- gaseous Ru(dmbd)(CO)2, name: dicarbonyl(2,3-dimethylbutadiene)ruthenium: ωB97M-V//ωB97X-D3(BJ) Ru 4d weight in the hole orbital created by vertical ionization 60 %, C 2p weight in the hole orbital created by vertical ionization 25 %, O 2p weight in the hole orbital created by vertical ionization 7 %, C 2s weight in the hole orbital created by vertical ionization 4 %, RMS radius of the orbital vacated by vertical ionization 1.7 Å
- gaseous RuMeF3, name: trifluoro(methyl)ruthenium: ωB97M-V//ωB97X-D3(BJ) (remark: a ground state's spin is unsure) Ru 4d weight in the hole orbital created by vertical ionization 79 %, F 2p weight in the hole orbital created by vertical ionization 15 %, RMS radius of the orbital vacated by vertical ionization 1.2 Å